## reaction hfac* + O* → CF3C(O)CC(CF3)O* + OH* on Ru(0001), hfac: hexafluoroacetylacetonate
harmonic transition-state theory on RPBE//rev-vdW-DF2 results
remark: a much lower path may exist
log₁₀(k1/s⁻¹), forward step, per site with θ = 1 for each adsorbed reactant, T = 200 °C: -1.5
log₁₀(k1/s⁻¹), forward step, per site with θ = 1 for each adsorbed reactant, T = 300 °C: 1.2
log₁₀(k1/s⁻¹), forward step, per site with θ = 1 for each adsorbed reactant, T = 400 °C: 3.1
lg(k_rev/s⁻¹) at 300 °C, site-normalised, unit coverages: 4.4